Calculated properties

With RPBE against the same structure, we obtain for Na3PO4 in Pmn21 (compare: structure) a DFT-RPBE total energy minus that of the lower structure reported for this attempt of -14 meV atom⁻¹. Calculations on tetragonal ThNi2Si2 in I4/mmm (compare: structure) with RPBE against the same structure yield a DFT-RPBE total energy minus that of the lower structure reported for this attempt of 10 meV atom⁻¹. Calculations on orthorhombic tungsten monoboride in Pnma (compare: structure) with RPBE against the same structure yield a DFT-RPBE total energy minus that of the lower structure reported for this attempt of 28 meV atom⁻¹. With RPBE against the same structure, we obtain for rock salt scandium monosulfide in Fm-3m (compare: structure) a DFT-RPBE total energy minus that of the lower structure reported for this attempt of 19 meV atom⁻¹. Calculations on UO2(SO4) in P42/m (compare: structure) with RPBE against the same structure yield a DFT-RPBE total energy minus that of the lower structure reported for this attempt of 4 meV atom⁻¹. With RPBE against the same structure, we obtain for Lu2Ge2O7 in P41212 (compare: structure) a DFT-RPBE total energy minus that of the lower structure reported for this attempt of -37 meV atom⁻¹. Calculations on β-PdBi2 (compare: structure) with RPBE against the same structure yield a DFT-RPBE total energy minus that of the lower structure reported for this attempt of 52 meV atom⁻¹. Calculations on tetragonal lithium fluoroborate in I4_1/amd (compare: structure) with RPBE against the same structure yield a DFT-RPBE total energy minus that of the lower structure reported for this attempt of 32 meV atom⁻¹. Calculations on tetragonal CaRh2P2 in I4/mmm (compare: structure) with RPBE against the same structure yield a DFT-RPBE total energy minus that of the lower structure reported for this attempt of 36 meV atom⁻¹. Calculations on cubic NiIrZn2 in Fm-3m (compare: structure) with RPBE against the same structure yield a DFT-RPBE total energy minus that of the lower structure reported for this attempt of 12 meV atom⁻¹.